Simulation summary

- ZrCo2Be2 in C2/m: r2SCAN meta-GGA density 6.31 g/cm³, cohesive energy 4.71 eV/atom, states at Fermi level 0.384 per eV per atom
- Th3B2C3 in No. 10: DFT (PBEsol) density 10.13 g/cm³, states at Fermi level 0.33 per eV per atom; vs observed: density = 9.94 g/cm³ (from unit cell)
- antifluorite silver telluride: r2SCAN+rVV10 density 7.75 g/cm³, energy above competing phases 64 meV/atom, states at Fermi level 0.00 per eV per atom; vs observed: density = 7.98 g/cm³ (isometric high-temperature form, face-centered, above 149.5 C, X-ray cell)
- MnFeVO4 in No. 74: r2SCAN meta-GGA density 5.01 g/cm³, energy above competing phases -11 meV/atom, cohesive energy 5.56 eV/atom, states at Fermi level 0.32 per eV per atom